La3Mg2Au2Si4 (Immm); DFT (r2SCAN); mean interband ε2 from 800 to 2500 nm: 20
cubic MnAgAuAl (F4̄3m, cubic); DFT (r2SCAN); energy of formation: -0.24 eV per atom
rhombohedral MoFe (R3̄m, rhombohedral); DFT (r2SCAN); volume: 13.5 Å³ per atom
tetragonal Li₃Pt₂Si (I4₁/amd, tetragonal); DFT (r2SCAN); interband ε2 (0.5 eV): 72; interband ε2 (0.75 eV): 53; interband ε2 (1 eV): 37; interband ε2 (1.25 eV): 30; interband ε2 (1.5 eV): 25; interband ε2 (2 eV): 15
tetragonal AgSb₂As (P4mm, tetragonal); DFT (r2SCAN); unscreened plasma energy of free electrons: 6.37 eV; least unscreened plasma energy over polarisations: 5.39 eV; lowest plasmon: 15.49 eV; plasmonic quality −ε1/ε2 at 633 nm: 1.0; sunlight absorbed by an opaque piece: 19 %; daylight through a 10 nm film: 19 %
trigonal CaInMoF₆ (P3̄1c, trigonal); r2SCAN+U shifted to the HSE06 gap; refractive index at long wavelengths: 1.63; electronic permittivity: 2.67; refractive index at 589 nm: 1.67; birefringence at long wavelengths: 0.021; birefringence at 589 nm: 0.022; Abbe number: 21
tetragonal GdIr₂Si₂ (P4/nmm, tetragonal); DFT (r2SCAN); mean Bader charge (Gd): 1.69 e; mean Bader charge (Ir): -1.93 e; mean Bader charge (Si): 1.08 e
monoclinic Sn₅As₄Se (C2/m, monoclinic); DFT (r2SCAN); states at Fermi level with spin-orbit coupling: 0.44 per eV per atom
Al2S2IBr (Cm); r2SCAN+rVV10; mean Bader basin volume (Al): 5.6 Å³; mean Bader basin volume (S): 34.3 Å³; mean Bader basin volume (I): 47.9 Å³; mean Bader basin volume (Br): 41.6 Å³
orthorhombic Ca₃Pd₂Pt (Cmmm, orthorhombic); DFT (r2SCAN); states at the Fermi level: 0.30 per eV per atom
orthorhombic Rh₄Sn₅ (Fmmm, orthorhombic); DFT (r2SCAN); nearest neighbours (Rh–Sn): 2.63 Å
rhombohedral Ca₂Pd₃Sb (R3̄m, rhombohedral); DFT (r2SCAN); energy of formation: -0.82 eV per atom
Ni14PtSn (Amm2); DFT (r2SCAN); magnetisation: 0.61 T; spin polarisation at Fermi level: -69 %
monoclinic Hg₃PaTe₂Cl₆ (P2₁/c, monoclinic); r2SCAN+rVV10; net moment: 0.08 μB per atom
monoclinic Li₃YI₆ (C2, monoclinic); r2SCAN+rVV10 shifted to the HSE06 gap; onset of direct absorption at 1 per μm: 4.31 eV; calculated onset above band gap: 0.25 eV; onset of direct absorption at 10 per μm: 4.45 eV; direct absorption at 589 nm: 0.00 per μm; efficiency of an ideal solar cell 0.5 μm thick by direct absorption: 0.0 %
hexagonal CaNi₂Ga₉ (P6/mmm, hexagonal); DFT (r2SCAN); mean Bader charge (Ca): 1.41 e; mean Bader charge (Ni): -0.63 e; mean Bader charge (Ga): -0.02 e
Rb2TcI5Br (I4mm); hybrid DFT (HSE06); calculated least direct gap: 1.79 eV
triclinic MnGa₂SeS₃ (P1, triclinic); DFT (r2SCAN); largest spin moment within a sphere: 4.21 μB
monoclinic K₂CeO₃ (C2/m, monoclinic); hybrid DFT (HSE06); calculated least direct gap: 4.21 eV; calculated band gap with spin-orbit coupling: 4.13 eV
triclinic C₂₂H₂₂N₆O₄ (P1̄, triclinic); r2SCAN+rVV10; electrons per atom (filled shells, N 2p): 3.5; band centre from the valence band top (filled shells, N 2p): -4.82 eV
triclinic MgMn₅Cr(PO₄)₆ (P1, triclinic); r2SCAN+U; volume: 12.1 Å³ per atom
monoclinic In₂TiTa₂S₆ (C2/m, monoclinic); DFT (r2SCAN); energy of formation: -1.06 eV per atom
Sr2IrSi3 (Fmmm); DFT (r2SCAN); wavelength (dip in reflectance): 510 nm; reflectance (dip in reflectance): 30 %
monoclinic CsIn₄Cl₅ (C2/m, monoclinic); r2SCAN+rVV10; field gradient Vzz (Cs): -3.39 ×10²¹ V/m²; field gradient's asymmetry (Cs): 0.23; quadrupole coupling size (Cs): 0.281 MHz; highest NQR line (Cs): 0.060 MHz